First-principles data

With DFT-LDA, we obtain for the (111) surface of Al (6.9 Å thick film) (remark: doubtful: it includes the strain energy of another functional's geometry) a γ$_{surf}$ of 1.0 J/m2. Experimentally, Al (Fm-3m) has a mean surface energy of 1.08 J/m² (polycrystal).
With rigid-ion Morse (force field), we obtain for the (11-20) surface of LiNbO3-type ZnGeO$_3$ [R3c] (5.1 Å thick film) a γ$_{surf}$ of 1.7 J/m2.
Calculations on the (100) surface of Sn$_2$PbBaO$_6$ [I-42m] (8.8 Å thick film) with PET-OMat-S (machine-learned potential) yield a γ$_{surf}$ of 0.9 J/m2.
With DFT (PBE), we obtain for the (100) surface of AgAl [P2/m] (3.7 Å film) a γ$_{surf}$ of 0.9 J/m2.
Calculations on the (100) surface of NbTi$_5$N$_6$ [C2/m] (4.5 Å thick film) with PET-OMAD-S (machine-learned potential) yield a γ$_{surf}$ of 3.0 J/m2.
Calculations on the (100) surface of alpha-cristobalite SiO2 [P41212] (10.1 Å film) with DFT (PBEsol) yield a γ$_{surf}$ of 2.0 J/m2. Experiment gives SiO2 (amorphous) a mean surface energy of 0.26 J/m² (296 K, total surface energy (enthalpy), heat of solution).
With PET-OMat-S (machine-learned potential), we obtain for the (001) surface of Ni$_2$Si [Pnma] (7.0 Å thick film) a γ$_{surf}$ of 2.1 J/m2.
Calculations on the (11-20) surface of AlGaSb$_2$ [R3m] (11.0 Å thick film) with PET-OMat-S (machine-learned potential) yield a γ$_{surf}$ of 0.5 J/m2.
Calculations on the (110) surface of Hf$_5$CN$_4$ [I4/m] (10.2 Å thick film) with PET-OMAD-S (machine-learned potential) yield a γ$_{surf}$ of 2.2 J/m2.
Calculations on the (100) surface of Ga$_2$InPAs$_2$ [Imm2] (4.0 Å thick film) with MACE-MPA-0+D3(BJ) (machine-learned potential) yield a γ$_{surf}$ of 0.7 J/m2.
With DFT (PBEsol), we obtain for the (110) surface of W (13.4 Å thick film) a γ$_{surf}$ of 3.5 J/m2. Experiment gives W (bcc, Im-3m) a mean surface energy of 2.8 J/m².
With r²SCAN+rVV10, we obtain for the (110) surface of B2 ScMg [Pm-3m] (15.1 Å thick film) a γ$_{surf}$ of 1.3 J/m2.
Calculations on the (110) surface of Cu (5.0 Å thick film) with CHGNet 0.3.0 (machine-learned potential) yield a γ$_{surf}$ of 1.2 J/m2. In experiments on Cu (fcc, Fm-3m), the mean surface energy is 1.7 J/m².
With DFT (PBE), we obtain for the (001) surface of rock-salt ZrN [Fm-3m] (11.4 Å film) (remark: doubtful: it includes the strain energy of another functional's geometry) a γ$_{surf}$ of 1.3 J/m2.
Calculations on the (010) surface of In$_2$YN$_3$ [Immm] (9.6 Å thick film) with PBE+rVV10L (remark: doubtful: it includes the strain energy of another functional's geometry) yield a γ$_{surf}$ of 1.0 J/m2.
With DFT (PBE), we obtain for the (110) surface of SnBeP$_2$ [I-42d] (9.5 Å thick film) (remark: doubtful: it includes the strain energy of another functional's geometry) a γ$_{surf}$ of 1.0 J/m2.
With DFT (PBEsol), we obtain for the (11-20) surface of GaInS$_3$ [R3c] (6.4 Å thick film) a γ$_{surf}$ of 0.4 J/m2.
Calculations on the (110) surface of Ni2Cu3 [I4/mmm] (5.3 Å film) with DFT (PBE) (remark: doubtful: it includes the strain energy of another functional's geometry) yield a γ$_{surf}$ of 2.1 J/m2.
Calculations on the (11-20) surface of CdZnTe2 [P3m1] (6.6 Å film) with r2SCAN meta-GGA yield a γ$_{surf}$ of 0.2 J/m2.
Calculations on the (11-20) surface of delafossite CoPdO$_2$ [R-3m] (8.6 Å thick film) with PET-OMat-S (machine-learned potential) yield a γ$_{surf}$ of 1.2 J/m2.
Calculations on the (110) surface of PtLu$_2$Li [Fm-3m] (7.2 Å thick film) with DFT (PBEsol) yield a γ$_{surf}$ of 1.2 J/m2.
Calculations on the (0001) surface of beta-Sn$_3$N$_4$ (8.6 Å thick film) with DFT-LDA (remark: doubtful: it includes the strain energy of another functional's geometry) yield a γ$_{surf}$ of 1.8 J/m2.
Calculations on the (010) surface of In$_2$Cu$_3$ScO$_6$ [C2/m] (14.8 Å thick film) with PBE+U (remark: doubtful: it includes the strain energy of another functional's geometry) yield a γ$_{surf}$ of 0.9 J/m2.
With r²SCAN+D3(BJ), we obtain for the (11-20) surface of AlGa$_2$As$_3$ [P3m1] (6.0 Å thick film) (remark: doubtful: it includes the strain energy of another functional's geometry) a γ$_{surf}$ of 1.0 J/m2.
Calculations on the (100) surface of VNbO$_5$ [Pmn2$_1$] (5.6 Å thick film) with r2SCAN meta-GGA (remark: doubtful: it includes the strain energy of another functional's geometry) yield a γ$_{surf}$ of 0.6 J/m2.
Calculations on the (100) surface of orthorhombic RuB$_2$ (5.7 Å thick film) with r2SCAN meta-GGA yield a γ$_{surf}$ of 2.7 J/m2.
With DFT (PBEsol), we obtain for the (11-20) surface of In$_5$P$_4$Sb [R3m] (4.2 Å thick film) a γ$_{surf}$ of 0.5 J/m2.
With r2SCAN meta-GGA, we obtain for the (11-20) surface of HgPbS$_2$ [R3m] (6.1 Å thick film) a γ$_{surf}$ of 0.3 J/m2.
Calculations on the (010) surface of orthorhombic PtSi [Pnma] (9.0 Å thick film) with PET-OMAD-S (machine-learned potential) yield a γ$_{surf}$ of 1.7 J/m2.
With DFT (PBE), we obtain for the (11-20) surface of GeSi2C2Sn [P3m1] (3.5 Å film) (remark: doubtful: it includes the strain energy of another functional's geometry) a γ$_{surf}$ of 0.7 J/m2.
Calculations on the (111) surface of α′-InAg$_3$ [Pm-3m] (4.9 Å thick film) with LDA (VWN) (remark: doubtful: it includes the strain energy of another functional's geometry) yield a γ$_{surf}$ of 1.0 J/m2.
Calculations on a (1 0 0)-oriented surface of AgAs2CuS2 [Pmn21, #31] (t_film = 5.7 Å) with RPBE (remark: doubtful: it includes the strain energy of another functional's geometry) yield a γ$_{surf}$ of 0.3 J/m2.